body-centered cubic V, (111) surface, film 12.0 angstroms in thickness / r²SCAN+D3(BJ) / density of electronic states g(E) within roughly 0.2 eV on either side of the Fermi level 1.605 states/eV per atom
orthorhombic WPd3 (Pmmn) / DFT-PBEsol / bulk modulus K 258 GPa
monoclinic ordered Cd0.4Zn0.6Se0.4Te0.6 (Cm) / N12-SX / calculated direct gap Eg,dir 1.750 eV
tetragonal CrPt5P (P4/mmm), neutral Pt-site vacancy (11-fold site), supercell size: 28 atoms, reference: pure elements / SevenNet-l3i5 (machine-learned potential) / defect formation energy 0.83 eV
SnSi6C (P1) / r²SCAN+rVV10 / calculated energy gap between occupied and unoccupied states 0.000 eV
In4AlP4Sb (I-4m2), (100) surface, 4.2 Å film / DFT-PBEsol / VBM depth below vacuum 4.61 eV
tetragonal TaVAl6 (P4/mmm), substitutional Hf impurity at the Ta site, 1/4 substitution / SCAN (remark: doubtful: it includes the strain energy of another functional's geometry) / energy of substitution -0.09 eV
KZn4P3 (R-3m), (11-20) surface, 6.0 Å film / DFT (LDA) (remark: doubtful: it includes the strain energy of another functional's geometry) / surface formation energy 0.69 J m⁻²